First-principles data

Cu2MoO4 (space group #122)
functional: r2SCAN+U
compression modulus: 84 GPa

MnNi2Al3 (space group P4/mmm)
functional: DFT-r2SCAN
compression modulus: 131 GPa

Ga4BiSb3 (space group #160)
functional: DFT-r2SCAN
compression modulus: 50 GPa

LaMg3 (space group Fm-3m)
functional: DFT-r2SCAN
compression modulus: 39 GPa

LiIn2S4 (space group #227)
functional: DFT (LDA)
compression modulus: 56 GPa

CdZnAs2 (space group #29)
functional: r2SCAN+rVV10
compression modulus: 63 GPa

Tc (space group #194)
functional: DFT-r2SCAN
compression modulus: 322 GPa
expt.: Tc (hcp, P63/mmc): bulk modulus = 281 GPa (polycrystal, 298 K)

V3NiB5 (space group #63)
functional: DFT-r2SCAN
compression modulus: 290 GPa

Na2AlNbO5 (space group #9)
functional: DFT-r2SCAN
compression modulus: 107 GPa

CaGaF5 (space group #15), no spin
functional: r2SCAN+U
compression modulus: 83 GPa

Ba2OS (space group Pmmn)
functional: r2SCAN+rVV10
compression modulus: 51 GPa

Pr2MgNiO6 (space group R-3)
functional: DFT-r2SCAN
compression modulus: 173 GPa

WSi12As6 (space group #148)
functional: DFT-r2SCAN
compression modulus: 63 GPa

LiBaMgInTe3 (space group #160)
functional: r2SCAN+rVV10
compression modulus: 25 GPa

Li2Ca3N6 (space group #193)
functional: DFT-r2SCAN
compression modulus: 75 GPa

TlGdTi2O6 (space group #36)
functional: DFT-r2SCAN
compression modulus: 58 GPa

MgNi (space group #123)
functional: DFT-r2SCAN
compression modulus: 99 GPa

Pt2Te3 (space group #194)
functional: DFT (LDA)
compression modulus: 83 GPa

CH2O2F2·HF (space group #2)
functional: r2SCAN+rVV10
compression modulus: 8 GPa

MgCd3Sb8 (space group #21)
functional: r2SCAN+rVV10
compression modulus: 36 GPa

Y3InCN (space group #186)
functional: DFT-r2SCAN
compression modulus: 90 GPa

KGa2F6 (space group #225)
functional: DFT-r2SCAN
compression modulus: 93 GPa

NbGa2Al (space group #139)
functional: DFT-r2SCAN
compression modulus: 136 GPa

CsAl(CN2)2 (space group Fdd2)
functional: DFT-r2SCAN
compression modulus: 18 GPa

Zn3Ga4N6 (space group #58)
functional: DFT-r2SCAN
compression modulus: 76 GPa

Sr2CaMn6O9 (space group #71)
functional: r2SCAN+U
compression modulus: 118 GPa

Rb3Au3Zn4 (space group #164)
functional: DFT (LDA)
compression modulus: 34 GPa

Ni2W(CN)8 (space group #140)
functional: DFT-r2SCAN
compression modulus: 37 GPa

BaCaCu4O8 (space group Cmmm)
functional: DFT-r2SCAN
compression modulus: 77 GPa

Ti2NbWC4 (space group #194)
functional: DFT-r2SCAN
compression modulus: 308 GPa

SnGe4Te5 (space group #8)
functional: r2SCAN+rVV10
compression modulus: 36 GPa

beta-LuBO3
functional: DFT-r2SCAN
compression modulus: 160 GPa